Crystal	Case	Theory	Remark	Result
InGaZnO4 in the amorphous phase	Zn atom (bonded to 5 O; 3.68 Å from the defect) at interstitial H (charge -1; as H on metal; nearest metals In at 1.9 Å, In at 2.2 Å, Ga at 2.6 Å, Ga at 2.6 Å and Zn at 2.8 Å)	r2SCAN	not checked against measurements; a learned potential made the glass; usually not the lowest form at this charge; without the cell's charged background, about 0.2 eV higher per unit of positive charge; with the core hole its sign may differ	initial-state Zn 1s binding energy relative to the average for zinc in the defect-free film -0.23 eV; initial-state chemical shift of the Zn 1s XPS binding energy from the same atom's defect-free value 0.05 eV
dissociation of adsorbed cyclo[C(CH(CH3)2)CH2CH2C(CH3)CHCH] into cyclo[C(CH(CH3)2)CHCH2C(CH3)CHCH]* and H* on Ru(0001)	-	r2SCAN+rVV10//rev-vdW-DF2	the same calculation in rev-vdW-DF2 missed its lab check	activation barrier relative to the adsorbed reactant 0.39 eV; TS energy vs. gas-phase reactant -2.58 eV
wurtzite GaN alloyed with Mg at 2.08% of the metal sites and O at 2.08% of the non-metal sites	σ = 0, single SQS configuration, Ga47MgN47O	r2SCAN	not checked against measurements	longitudinal acoustic velocity along c (open circuit) 8.10 km s⁻¹
amorphous SiO2 with 4.1 Si-CH3 per nm²	etch step (*O)3Si(CH3) + HF(g) → (*O)3SiF + CH4(g) (HF replacing CH3), bonded neighbors of one Si in the initial state: O (1.62 Å), O (1.64 Å), O (1.67 Å), C (1.85 Å), lateral cell area 1.45 nm²	ωB97M-V//r2SCAN+rVV10 with a CCSD(T) cluster correction	not checked against measurements; may include the release of crowding strain; one patch of a glass that a learned potential made; one site of one small amorphous model	E_rxn, isolated reactants to isolated products -1.68 eV; ΔE from separated reactants to adsorbed products, prior to desorption -1.89 eV; product desorption energy 0.20 eV